First-principles data

GGA-PBEsol predicts that GeTiCSn (P3m1, trigonal) (lattice fixed to that of GeSiCSn) has a mean Fermi velocity of 1.940 10⁵ m/s. GGA-PBEsol gives PdNi3Si4 (Pm, monoclinic) ((001)-plane biaxial strain: +3%) a volume of 13 Å³ per atom. revTPSS predicts that Y2S2Te (I4_1md, tetragonal) has a volume of 37 Å³ per atom. SevenNet-l3i5+D3(BJ) (machine-learned potential) gives Cs2AgGaCl6 (P-3m1, trigonal) (uniaxial [0001] strain of +0.8%) (remark: without LO-TO splitting) a highest zone-center phonon of 257 cm⁻¹. r²SCAN gives Ag2Cu2PF (P4mm, tetragonal) a formation energy of -0.3 eV per atom. GGA-PBEsol predicts that ordered In0.5Al0.5BN2 (P3m1, trigonal) has a lowest optical phonon at the zone centre (negative if imaginary) of 99.31 cm⁻¹. GGA-PBE predicts that ordered Hf0.25Zr0.5Ti0.25Si (Pm, monoclinic) has a lattice constant a of 6.892 Å, a lattice constant b of 3.763 Å, a lattice constant c of 10.45 Å, a density of 6.386 g/cm³, a mean distance to the nearest neighbour of 2.573 Å and a β of the conventional cell of 90.47 °. GGA-PBE predicts that tungsten dinitride (WN2) (P-6m2, hexagonal) (uniaxial [1-100] strain of -1%) has an energy relative to the unstrained cell of 1.617 meV/atom and a uniaxial stress, positive in tension of -5.151 GPa. TPSS predicts that Sr2CdAlBi4 (I-4m2, tetragonal) (-4.5% (001) biaxial strain, out-of-plane dimension fixed) has a density of states within about 0.2 eV of the Fermi level of 0.292 states/eV per atom. r²SCAN gives PdAuSn8 (C222, orthorhombic) a longest distance from Pd to its first shell of neighbours of 2.826 Å. LDA gives Ca2AlTaO6 (I4/m, tetragonal) (at a pressure of 16 GPa) a volume of 10 Å³ per atom. GGA-PBE gives Li2F (P-3m1) a bulk modulus of 32 GPa.